Si(100)(2×1) saturated with one NH₂/H pair per dimer (all NH₂ on one side of the row), reaction N-H* + HfCp(NMe2)3 → N-Hf(NMe2)3* + CpH (HfCp(NMe2)3 = (cyclopentadienyl)tris(dimethylamido)hafnium), 10 Pa gas pressure, 1.18 nm² cell by transition-state theory on HSE06-D3(BJ)//r²SCAN+rVV10 (remark: r2SCAN+rVV10 missed its lab check on sticking probabilities; a higher saddle may lie on the way; crowded by its periodic images; with estimated vibrations) → common logarithm of the forward reaction rate coefficient (per second, from the adsorbed state) at 250 °C -4.1
amorphous SiO₂ with 4.1 OH/nm², reaction [C7H17NO2Si]H* + Ru(EtCp)2 → [C7H17NO2Si]Ru(EtCp)* + EtCpH (Ru(EtCp)2 = bis(ethylcyclopentadienyl)ruthenium) at a full inhibitor layer of (3-aminopropyl)triethoxysilane (bound by APTES + H* → SiC7H18NO2* + C2H6O; 1.4 per nm²), less one molecule per cell,, 10 Pa gas pressure, 1.45 nm² cell by transition-state theory on r²SCAN+rVV10 (remark: not checked against measurements; an unconfirmed saddle; one patch of a glass that a learned potential made; other bonds change too; the separated products may be too high; the slab has a lower form; with estimated vibrations) → lg(r_net / s⁻¹) per site, competing pathways excluded, T = 250 °C -21.5, lg(r_net / s⁻¹) per site, competing pathways excluded, T = 350 °C -18.4
TiN (100), bare, reaction [C4H9S]* + AlH3(NMe3) → H* + [C4H9S]AlH2(NMe3) (AlH3(NMe3) = trihydrido(trimethylamine)aluminium) at a full inhibitor layer of butanethiol (bound by BuSH → C4H9S* + ½ H2; 5.6 per nm²), 10 Pa gas pressure, 1.78 nm² cell by transition-state theory on rev-vdW-DF2//r²SCAN+rVV10 (remark: not checked against measurements; a higher saddle may lie on the way; from a constrained structure, not a true saddle; the reference layer relaxed to a lower form; the top is only an upper limit; the top may be a constrained point on the way into the layer; with estimated vibrations) → E_a(from adsorbed state, 250 °C) in the Arrhenius rate law 2.04 eV, common logarithm of the forward reaction rate coefficient (per second, from the adsorbed state) at 250 °C -7.2, base-10 logarithm of the reactive sticking coefficient, 250 °C -22.1
clean Cu(111) surface, reaction C8H17S* + H2 → OctSH + H* at a full inhibitor layer of 1-octanethiol (bound by OctSH → C8H17S* + ½ H2; 6.1 per nm²), 10 Pa gas pressure, 1.48 nm² cell by transition-state theory on optB88-vdW//r²SCAN+rVV10 (remark: r2SCAN+rVV10 missed its lab check on layers' densities and losses) → E_A (Arrhenius) for volatile product desorption at 250 °C 1.73 eV, lg(k_des/s⁻¹) for gaseous product desorption, T = 250 °C 3.7
amorphous HfO₂ with 6.7 OH/nm², reaction O-H* + Y(MeCp)3 → O-Y(MeCp)2* + MeCpH (Y(MeCp)3 = tris(methylcyclopentadienyl)yttrium), simulation cell cross-section 1.19 nm² by r²SCAN+rVV10 (remark: not checked against measurements; one patch of a glass that a learned potential made) → net reaction energy with reactants and products at infinite separation -1.79 eV
bare Mo(110), reaction [C4H11O3Si]H* + MoO2Cl2 → [C4H11O3Si]MoO2Cl* + HCl at a full inhibitor layer of butyltrihydroxysilane (bound by Si(nBu)(OH)3 → SiC4H11O3* + ½ H2; 5.2 per nm²), 1.54 nm² cell by rev-vdW-DF2//r²SCAN+rVV10 (remark: not checked against measurements; from a constrained structure, not a true saddle; the reference layer relaxed to a lower form; the top may be a constrained point on the way into the layer) → apparent barrier (transition state vs. separated reactants) 0.83 eV
bare W(110), bis(diethylamino)silane adsorbed on a full inhibitor layer of aniline (bound by aniline → C6H6N* + ½ H2; 2.7 per nm²), less one molecule per cell,, 1.48 nm² cell by transition-state theory on optB88-vdW//r²SCAN+rVV10 (remark: not checked against measurements; with estimated vibrations) → Arrhenius E_des for intact molecular desorption at 250 °C 2.05 eV, log10 of the molecular desorption rate constant in s⁻¹ at 150 °C -3.9, log10 of the molecular desorption rate constant in s⁻¹ at 250 °C 0.8, log10 of the molecular desorption rate constant in s⁻¹ at 350 °C 3.9
clean Ru(0001) surface, reaction Ni(dmap)2 → Ni(dmap)* + dmap* (Ni(dmap)2 = bis(1-dimethylamino-2-propoxo)nickel), simulation cell cross-section 1.57 nm² by optB88-vdW//r²SCAN+rVV10 (remark: not checked against measurements) → reaction energy before product desorption, relative to the separated reactants, with the surface annealed -3.61 eV
2×1 reconstruction of the Si₀.₅Ge₀.₅ (100) surface terminated with one hydrogen per dimerized atom, reaction Si-H* + SiH3Cl → Si-Cl* + SiH4, simulation cell cross-section 1.22 nm² by HSE06-D3(BJ)//r²SCAN+rVV10 (remark: not checked against measurements; one random arrangement of the alloy) → ΔE, separated reactants → adsorbed products -0.36 eV, net reaction energy with reactants and products at infinite separation -0.12 eV, ΔE_des (gaseous product) 0.24 eV
clean Pt(111) surface, reaction C5H14NSi* → CH2* + C4H12NSi* at a full inhibitor layer of (dimethylamino)trimethylsilane (bound by SiMe3(NMe2) → SiC5H14N* + ½ H2; 1.8 per nm²), simulation cell cross-section 1.67 nm² by optB88-vdW//r²SCAN+rVV10 (remark: r2SCAN+rVV10 missed its lab check on layers' densities and losses; the products may lie far above their lowest places) → reaction energy ΔE, products in the adsorbed state 0.11 eV
amorphous MoO₃ with 4.1 OH/nm² (model of the native oxide on Mo), H2 adsorbed on a full inhibitor layer of bis(dimethylamino)dimethylsilane (bound by SiMe2(NMe2)2 + H* → SiC4H12N* + C2H7N; 2.0 per nm²), simulation cell cross-section 1.46 nm² by transition-state theory on optB88-vdW//r²SCAN+rVV10 (remark: r2SCAN+rVV10 missed its lab check on layers' densities and losses; one patch of a glass that a learned potential made) → Arrhenius E_des for intact molecular desorption at 250 °C 0.09 eV, log10 of the molecular desorption rate constant in s⁻¹ at 150 °C 12.0, log10 of the molecular desorption rate constant in s⁻¹ at 250 °C 12.3, log10 of the molecular desorption rate constant in s⁻¹ at 350 °C 12.4, log10 of the molecular desorption rate constant in s⁻¹ at 450 °C 12.5
model Ru native oxide: disordered RuO₂ overlayer on Ru(0001), 3.8 OH per nm², reaction Ru(EtCp)2 → C14H17Ru* + H* (by C-H scission; Ru(EtCp)2 = bis(ethylcyclopentadienyl)ruthenium) at a full inhibitor layer of bis(dimethylamino)dimethylsilane (bound by SiMe2(NMe2)2 + H* → SiC4H12N* + C2H7N; 1.9 per nm²), less one molecule per cell,, simulation cell cross-section 1.57 nm² by optB88-vdW//r²SCAN+rVV10 (remark: not checked against measurements; its electronic state is in doubt; one patch of a glass that a learned potential made) → ΔE, separated reactants → adsorbed products 0.00 eV